Task: estimate the r2SCAN+rVV10 result for a shorted capacitor of monoclinic (P21/c) Hf0.5Zr0.5O2 (001) between Si-ended CoSi2(001) electrodes (8 cation planes thick, ordered alloy, clamped to the polar phase's lattice, twofold axis a along the polar phase's long axis, fluorite-type CoSi2 strained to fit the film, abrupt single-domain model, at the narrower of its two interfaces) (remark: not checked against measurements; the electrode is strained by up to 5.1%).
Answer: areal density of contacts from the film's O to the electrode's Si 7.6 per nm², shortest length of contacts from the film's O to the electrode's Si 1.71 Å, mean length of contacts from the film's O to the electrode's Si 1.73 Å, areal density of contacts from the film's Hf to the electrode's Si 15.1 per nm², shortest length of contacts from the film's Hf to the electrode's Si 2.98 Å and mean length of contacts from the film's Hf to the electrode's Si 3.09 Å

Task: estimate the r2SCAN+rVV10 result for a short-circuited metal-ferroelectric-metal capacitor with (001)-oriented Pca21 ZrO₂ and WSi₂(110) electrodes (8 cation planes thick, tetragonal WSi2 strained to fit the film, abrupt single-domain model, polarization counted from cubic fluorite, at the interface that the polarization points toward) (remark: not checked against measurements; the electrode is strained by up to 7.2%; the film reconstructed here).
Answer: areal density of contacts from the film's O to the electrode's Si 2.5 per nm², shortest length of contacts from the film's O to the electrode's Si 1.77 Å, mean length of contacts from the film's O to the electrode's Si 1.78 Å, areal density of contacts from the film's O to the electrode's W 2.5 per nm², shortest length of contacts from the film's O to the electrode's W 2.30 Å and mean length of contacts from the film's O to the electrode's W 2.31 Å

Q: What does r2SCAN+rVV10 give for a shorted capacitor of polar (Pca21) HfO2 (001) between Si-ended MoSi2(001) electrodes (8 cation planes thick, tetragonal MoSi2 strained to fit the film, abrupt single-domain model, polarization counted from cubic fluorite, at the interface that the polarization points away from) (remark: not checked against measurements)?
A: The areal density of contacts from the film's O to the electrode's Si is 7.6 per nm², the shortest length of contacts from the film's O to the electrode's Si is 1.67 Å, the mean length of contacts from the film's O to the electrode's Si is 1.69 Å, the areal density of contacts from the film's O to the electrode's Mo is 1.9 per nm², the shortest length of contacts from the film's O to the electrode's Mo is 2.39 Å and the mean length of contacts from the film's O to the electrode's Mo is 2.39 Å.

Task: estimate the r2SCAN+rVV10 result for a capacitor at V = 0 (film: wurtzite ZnO (0001), both electrodes: NiSi₂ (111) with Si termination) (8 cation planes thick, fluorite-type NiSi2 strained to fit the film, abrupt single-domain model, at the interface that the polarization points away from) (remark: not checked against measurements).
Answer: areal density of contacts from the film's O to the electrode's Si 8.3 per nm², shortest length of contacts from the film's O to the electrode's Si 1.78 Å and mean length of contacts from the film's O to the electrode's Si 1.78 Å

Task: estimate the r2SCAN+rVV10 result for a slab of Pca2_1 HfO₂(001) in contact on both sides with the Si face of short-circuited WSi₂(001) electrodes (8 cation planes thick, tetragonal WSi2 strained to fit the film, abrupt single-domain model, polarization counted from cubic fluorite, at the interface that the polarization points toward) (remark: not checked against measurements; the film reconstructed here).
Answer: areal density of contacts from the film's O to the electrode's Si 3.8 per nm², shortest length of contacts from the film's O to the electrode's Si 1.71 Å, mean length of contacts from the film's O to the electrode's Si 1.71 Å, areal density of contacts from the film's Hf to the electrode's Si 17.2 per nm², shortest length of contacts from the film's Hf to the electrode's Si 2.64 Å and mean length of contacts from the film's Hf to the electrode's Si 2.94 Å

Q: What does r2SCAN+rVV10 give for a shorted capacitor of polar (Pca21) ZrO2 (001) between Si-ended CoSi2(001) electrodes (8 cation planes thick, fluorite-type CoSi2 strained to fit the film, abrupt single-domain model, polarization counted from cubic fluorite, at the interface that the polarization points toward) (remark: not checked against measurements)?
A: The areal density of contacts from the film's O to the electrode's Si is 7.5 per nm², the shortest length of contacts from the film's O to the electrode's Si is 1.72 Å, the mean length of contacts from the film's O to the electrode's Si is 1.72 Å, the areal density of contacts from the film's Zr to the electrode's Si is 30.0 per nm², the shortest length of contacts from the film's Zr to the electrode's Si is 2.83 Å and the mean length of contacts from the film's Zr to the electrode's Si is 2.95 Å.